Calculated properties

## AlGa2N3 (#186)
DFT (PBEsol) results
conduction-band effective mass: 0.22 m₀

## NaInO (#123), +2.25% biaxial (110) strain at constant perpendicular cell length
DFT (PBE) results
calculated band gap: 0.00 eV